| compound | symmetry | method | remark | ΔH_mix relative to HfPtNiZn (F-43m) and ZrPtNiZn (F-43m) [meV/atom] |
|---|---|---|---|---|
| Hf2ZrPt3Ni3Zn3 | Imm2, no. 44 | r2SCAN | doubtful: the cell and its end members may not have kept one structure | 0.087 |